Computed values

| formula | case | method | remark | result |
|---|---|---|---|---|
| amorphous SiO$_2$ surface bearing 4.1 OH groups per nm² | reaction O-H* + Ru(acac)3 → O-Ru(acac)2* + Hacac (Ru(acac)3 = tris(acetylacetonato)ruthenium) at a full inhibitor layer of acetic acid (bound by AcOH + OH* → C2H3O2* + H2O; 3.4 per nm²), A = 1.45 nm² per cell | rev-vdW-DF2//r2SCAN+rVV10 | not checked against measurements; an unconfirmed saddle; one patch of a glass that a learned potential made; the slab has a lower form | transition-state energy relative to the separated reactants 1.38 eV |
| bare Mo(110) | reaction acetone → C3H5O* + H* (by C-H scission), 1.12 nm² cell | optB88-vdW//r2SCAN+rVV10 | r2SCAN+rVV10 missed its lab check on barriers | transition-state energy relative to the separated reactants -1.42 eV |
| clean W(110) | reaction [C2H3O2]* + Hf(MeCp)2Me(OMe) → Me* + [C2H3O2]Hf(MeCp)2(OMe)* (Hf(MeCp)2Me(OMe) = methoxo(methyl)bis(methylcyclopentadienyl)hafnium) at a full inhibitor layer of acetic acid (bound by AcOH → C2H3O2* + ½ H2; 7.4 per nm²), less one molecule per cell,, A = 1.48 nm² per cell | optB88-vdW//r2SCAN+rVV10 | not checked against measurements; from a constrained structure, not a true saddle | transition-state energy relative to the separated reactants 4.29 eV; transition-state energy relative to the adsorbed state 5.03 eV |
| clean Ru(0001) | reaction HfCpCl3 → Hf(C5H5)Cl2* + Cl* (HfCpCl3 = trichloro(cyclopentadienyl)hafnium) at a full inhibitor layer of bis(dimethylamino)dimethylsilane (bound by SiMe2(NMe2)2 → SiC6H17N2* + ½ H2; 1.9 per nm²), A = 1.57 nm² per cell | optB88-vdW//r2SCAN+rVV10 | not checked against measurements; the inhibitors move aside, over an unknown barrier; the top may be a constrained point on the way into the layer | transition-state energy relative to the separated reactants 0.59 eV; change in transition-state energy due to the inhibitor (inhibited − uninhibited, most favorable site on each) 2.88 eV |
| amorphous Si3N4 with 4.3 NH2 and 4.3 NH per nm² | reaction RuO4 → RuO4* (in which the surface's Si-N bond parts) at a full inhibitor layer of CF3COOH (bound by CF3COOH + NH2* → C2O2F3* + NH3; 3.4 per nm²), less one molecule per cell,, 1.16 nm² cell | rev-vdW-DF2//r2SCAN+rVV10 | not checked against measurements; a lower path may exist; a structure isn't fully relaxed; from a constrained structure, not a true saddle; its edge-sharing tetrahedra may be unusually reactive; one patch of a glass that a learned potential made; the slab has a lower form | transition-state energy relative to the separated reactants 4.17 eV; transition-state energy relative to the adsorbed state 4.63 eV; change in transition-state energy due to the inhibitor (inhibited − uninhibited, most favorable site on each) 3.84 eV |
| amorphous HfO$_2$ surface bearing 6.7 OH groups per nm² | reaction O-H* + ZrCl4 → O-ZrCl3* + HCl, A = 1.19 nm² per cell | r2SCAN+rVV10 | this method missed its lab check on barriers; one patch of a glass that a learned potential made | transition-state energy relative to the separated reactants -1.67 eV |
| amorphous Al$_2$O$_3$ surface bearing 7.2 OH groups per nm² | reaction O-H* + MoO2Cl2 → O-MoO2Cl* + HCl at a full inhibitor layer of trichloro(propyl)silane (bound by Si(nPr)Cl3 + H* → SiC3H7Cl2* + HCl; 2.7 per nm²), A = 1.11 nm² per cell | ωB97M-V//r2SCAN+rVV10 | not checked against measurements; from a constrained structure, not a true saddle; one patch of a glass that a learned potential made; the slab has a lower form | transition-state energy relative to the separated reactants 0.23 eV; transition-state energy relative to the adsorbed state 0.98 eV |
| bare TiN(100) | reaction Ru(EtCp)(dmpd) → Ru(dmpd)* + EtCp* (Ru(EtCp)(dmpd) = (2,4-dimethylpentadienyl)(ethylcyclopentadienyl)ruthenium) at a full inhibitor layer of butylphosphonic acid (bound by BuPO3H2 → PC4H10O3* + ½ H2; 5.6 per nm²), less one molecule per cell,, 1.78 nm² cell | optB88-vdW//r2SCAN+rVV10 | not checked against measurements; a surface atom is drawn up, over an unknown barrier; its electronic state is in doubt; the top may be a constrained point on the way into the layer | transition-state energy relative to the separated reactants 7.63 eV; change in transition-state energy due to the inhibitor (inhibited − uninhibited, most favorable site on each) 7.45 eV |
| hydrogenated amorphous silicon nitride (SiN:H) with 20% H (modelled as Si44N62H26) | reaction Si-H + HBr → Si-Br + H2 of one molecule with one Si-H bond, at one 1.48 Å bond picked for a low product, with the attacked Si bonded to 1 H and 3 N, and the leaving H to 1 Si | rev-vdW-DF2 on r2SCAN+rVV10 geometries | barely checked against measurements; the glass is a bond-switching model; probably about 0.2 eV too low, to judge by coupled cluster on molecules | transition state energy E$_{TS}$ (referenced to the free gas and pristine glass) 0.88 eV; reaction barrier measured from the molecule's most stable state beside the bond 1.62 eV |
| native-oxide model for ruthenium consisting of a disordered RuO$_2$ layer on Ru(0001) with 3.8 OH per square nanometre | reaction MoOF4 → MoOF3* + F*, A = 1.57 nm² per cell | r2SCAN+rVV10 | this method missed its lab check on barriers; a structure isn't fully relaxed; one patch of a glass that a learned potential made | transition-state energy relative to the separated reactants -1.13 eV |